First-principles data

When CuPtTi (space group I4mm) is calculated with r2SCAN, the volume per atom is 14.4 Å^3/atom.
We ran r²SCAN+U on VF3 (space group I4/mcm) and found that its saturation magnetic polarisation Js is 0.42 T and its ferromagnetic stabilization energy relative to the lowest competing magnetic order is 1 meV per magnetic atom.
We ran r2SCAN on Co15Mn2La2 (space group R-3m) and found that its ΔHf is -0.02 eV per atom.
We ran r2SCAN on CdNa2O2 (space group Pnma) and found that its calculated band gap Eg is 0.98 eV.
When Au2RbBr7 (space group C2) is calculated with HSE06, the calculated band gap Eg is 1.66 eV.
We ran HSE06 on SbAsO3 (space group Pna21) and found that its calculated minimum vertical gap between the valence and conduction bands is 3.62 eV and its calculated Eg (with SOC) is 3.60 eV.
We ran PBE on LaRhAsO (space group P4/nmm) and found that its ΔHf is -1.98 eV per atom.
We ran r²SCAN+rVV10 on SnNaCsO3 (space group Cmcm) and found that its magnetization M is 0.00 μ_B/atom.